Simulation summary

- Ni-Cu-Zn compound Ni3CuZn4 (I4/mmm): r²SCAN magnetic moment 0.00 μB per atom
- C3 Pb1 Sc6 Tl2 Y3 (P4/mmm): r²SCAN magnetic moment 0.00 μB per atom
- potassium lead tin oxide (K2PbSnO3) (P2_1): r²SCAN magnetic moment 0.00 μB per atom
- Ba-Au-Pb compound BaAuPb3 (Cmmm): r²SCAN magnetic moment 0.00 μB per atom
- delta-ZnCl2: r²SCAN magnetic moment 0.00 μB per atom
- alpha-GaAsO4 (P3121): HSE06 magnetic moment 0.00 μB per atom
- Zr-Pb-Sn compound Zr6PbSn (Pm-3): GGA-PBEsol magnetic moment 0.00 μB per atom
- Li-Pd compound Li2Pd3 (R-3m): r²SCAN magnetic moment 0.00 μB per atom
- C2 La1 Na1 O6 (Pmc2_1): r²SCAN magnetic moment 0.00 μB per atom
- actinium palladium phosphide (AcPd5P3) (Cmcm): r²SCAN magnetic moment 0.00 μB per atom
- As1 K3 S3 Se1 (R3c): r²SCAN magnetic moment 0.00 μB per atom
- platinum aluminum silicide (Pt2Al3Si) (Pn-3m): r²SCAN magnetic moment 0.00 μB per atom
- zirconium iron selenide (Zr6FeSe2) (P-62m): r²SCAN magnetic moment 0.12 μB per atom
- Ge1 H2 I2 (Fmm2): r2SCAN+rVV10 magnetic moment 0.00 μB per atom
- Au-Cd compound Au2Cd (Immm): r²SCAN magnetic moment 0.00 μB per atom
- strontium lead gold oxide (SrPb2AuO6) (Cmmm): r²SCAN magnetic moment 0.00 μB per atom